Computed values

When a S-on-Hg antisite defect (SHg) in Rb₂Hg₃S₄ [Ibam, no. 72] (Wyckoff site 8g, x = 0, y = 0.34, z = 0.25, growth conditions minimizing the defect's E_form) is calculated with r2SCAN+rVV10 with HSE06 band edges (remark: further charges may be stable; From another starting structure this defect rearranged the whole cell, so a lower form exists, its energies are upper limits, and its levels may be wrong), the E_form (EF at midgap) is 0.89 eV. When a Se-on-W antisite defect (SeW) in ordered W₀.₅Mo₀.₅Se₂ [P6̄m2, no. 187] (under the most favorable growth conditions for the defect) is calculated with r2SCAN+rVV10 with HSE06 band edges (remark: further charges may be stable), the E_form (EF at midgap) is 3.03 eV. We ran r2SCAN with HSE06 band edges on a N-for-O substitution (NO) in yttrium oxyorthosilicate (Y₂SiO₅) [P2₁/c, no. 14] (crystallographic site 4e at (0.29, 0.07, 0.34), synthesis conditions most favoring the defect) and found that its E_form (EF at midgap) is 1.37 eV. We ran r2SCAN with HSE06 band edges on an Al-for-Ga substitution (AlGa) in RuGa₂ [Fddd, no. 70] (under the most favorable growth conditions for the defect) and found that its E_form (EF at midgap) is 0.00 eV. When interstitial O in Er2Ge2O7 [P41212] (in the growth that favours it most) is calculated with r2SCAN with HSE06 band edges, the E_form (EF at midgap) is 2.22 eV. We ran r2SCAN+rVV10 with HSE06 band edges on a C-for-O substitution (CO) in tetragonal bismuth(III) oxychloride (under the most favorable growth conditions for the defect) (remark: further charges may be stable) and found that its E_form (EF at midgap) is 3.59 eV. When Cd on Hg's site in HgCd2O3 [R-3m] (in equilibrium with the phases into which the crystal would decompose) is calculated with r2SCAN with HSE06 band edges, the E_form (EF at midgap) is 1.06 eV. We ran r2SCAN+rVV10 with HSE06 band edges on an O-for-Se substitution (OSe) in AsSe₂ [C2, no. 5] (growth environment most conducive to this defect, lattice site 4c (0.2, 0.38, 0.35)) and found that its E_form (EF at midgap) is 0.54 eV. We ran r2SCAN with HSE06 band edges on N on O's site in BaZn2Si2O7 [Cmcm] (site 8g at 0.19 0.97 0.25, in the growth that favours it most) and found that its E_form (EF at midgap) is 2.20 eV. When In on Cd's site in MgCd7Te8 [F-43m] (site 4b at 0.5 0.5 0.5, in the growth that favours it most) is calculated with r2SCAN+rVV10 with HSE06 band edges, the E_form (EF at midgap) is 0.00 eV. When a vacancy on the Zr sublattice (VZr) in CaY₂ZrO₆ [R3, no. 146] (under the most favorable growth conditions for the defect) is calculated with r2SCAN with HSE06 band edges, the E_form (EF at midgap) is 2.76 eV. We ran r2SCAN+rVV10 with HSE06 band edges on an Al-on-Ga antisite defect (AlGa) in InGaAlSb₃ [Imm2, no. 44] (under the most favorable growth conditions for the defect) and found that its E_form (EF at midgap) is 0.00 eV. We ran r2SCAN with HSE06 band edges on K on Ba's site in Ba2HfTiO6 [P4mm] (in the growth that favours it most) (remark: further charges may be stable) and found that its E_form (EF at midgap) is -0.25 eV. We ran r2SCAN+rVV10 with HSE06 band edges on a Fe-for-Sn substitution (FeSn) in SrSn₃S₄ [Pm, no. 6] (under growth conditions most conducive to the defect, on the 1a site at (0.21, 0, 0.51)) and found that its E_form (EF at midgap) is 0.98 eV. We ran r2SCAN with HSE06 band edges on a N-for-Ge substitution (NGe) in BaSi2-type barium digermanide (growth environment most conducive to this defect, lattice site 4c (0.2, 0.25, 0.46)) and found that its E_form (EF at midgap) is 1.70 eV. We ran r2SCAN with HSE06 band edges on a Ge-on-S antisite defect (GeS) in germanium disulphide (GeS₂) [I4̄2d, no. 122] (under the most favorable growth conditions for the defect) and found that its E_form (EF at midgap) is 1.38 eV. We ran r2SCAN with HSE06 band edges on a Mg self-interstitial (Mgᵢ) in ordered Mg₀.₇₅Hg₀.₂₅S [Pmn2₁, no. 31] (under the most favorable growth conditions for the defect) (remark: further charges may be stable) and found that its E_form (EF at midgap) is 1.89 eV. We ran r2SCAN with HSE06 band edges on Si on Al's site in Cu2GaAlSe2S2 [C2] (in the growth that favours it most) (remark: further charges may be stable) and found that its E_form (EF at midgap) is 0.60 eV. When a F-for-Se substitution (FSe) in Cu₈SiSe₆ [Pmn2₁, no. 31] (under growth conditions most conducive to the defect, on the 2a site at (0, 0.5, 0.61)) is calculated with r2SCAN with HSE06 band edges (remark: By its imaginary polar vibration the perfect crystal would distort at 0 K, and these numbers are for the undistorted form), the E_form (EF at midgap) is 0.74 eV. We ran r2SCAN with HSE06 band edges on H in an interstitial position (Hᵢ) in TaRuAs [F4̄3m, no. 216] (under the most favorable growth conditions for the defect) and found that its E_form (EF at midgap) is 1.61 eV. When Mg on Ga's site in In3GaN4 [Cm] (in equilibrium with the phases into which the crystal would decompose) is calculated with r2SCAN with HSE06 band edges, the E_form (EF at midgap) is 0.84 eV. When a vacancy on the La sublattice (VLa) in SrLaAsSe [R3m, no. 160] (under the most favorable growth conditions for the defect) is calculated with r2SCAN+rVV10 with HSE06 band edges, the E_form (EF at midgap) is 3.20 eV. When an In-on-Bi antisite defect (InBi) in Bi₂In₄S₉ [P3̄c1, no. 165] (under the most favorable growth conditions for the defect) is calculated with r2SCAN with HSE06 band edges (remark: further charges may be stable), the E_form (EF at midgap) is -0.04 eV. We ran r2SCAN with HSE06 band edges on a C-for-As substitution (CAs) in CuAl₃As₂Se₂ [P4̄m2, no. 115] (under the most favorable growth conditions for the defect) and found that its E_form (EF at midgap) is 1.17 eV. When a Mg-for-Sc substitution (MgSc) in cesium scandium double molybdate (CsScMo₂O₈) [P3̄m1, no. 164] (under the most favorable growth conditions for the defect) is calculated with r2SCAN with HSE06 band edges (remark: further charges may be stable), the E_form (EF at midgap) is 0.62 eV. We ran r2SCAN with HSE06 band edges on a La-for-Hg substitution (LaHg) in Cu₂HgSnSe₃S [Cm, no. 8] (under the most favorable growth conditions for the defect) and found that its E_form (EF at midgap) is 1.28 eV. We ran r2SCAN+rVV10 with HSE06 band edges on Zn vacancy in Zn2SnSe4 [I-4] (site 2a at 0 0 0, in the growth that favours it most) (remark: further charges may be stable) and found that its E_form (EF at midgap) is 1.40 eV. We ran r2SCAN with HSE06 band edges on a Ga-for-Ge substitution (GaGe) in Ge₇Si₂₅ [P1, no. 1] (under growth conditions most conducive to the defect, on the 1a site at (1.0, 0.99, 0.25)) and found that its E_form (EF at midgap) is 0.28 eV. When a Cl-for-O substitution (ClO) in AlWO₄ [C2/m, no. 12] (most favourable growth environment for this defect, position 4i, (x, y, z) = (0.1, 0, 0.8)) is calculated with r2SCAN with HSE06 band edges (remark: further charges may be stable), the E_form (EF at midgap) is 2.13 eV. When H in an interstitial position (Hᵢ) in ordered Cd₀.₅Zn₀.₅GeP₂ [I4̄, no. 82] (under the most favorable growth conditions for the defect) is calculated with r2SCAN with HSE06 band edges, the E_form (EF at midgap) is 1.57 eV. We ran r2SCAN with HSE06 band edges on a C-on-Si antisite defect (CSi) in 4H-carborundum (under growth conditions most conducive to the defect, on the 2a site at (0, 0, 0)) and found that its E_form (EF at midgap) is 3.27 eV. When F on S's site in ZnSc2S4 [Fd-3m] (in the growth that favours it most) is calculated with r2SCAN with HSE06 band edges, the E_form (EF at midgap) is -0.21 eV.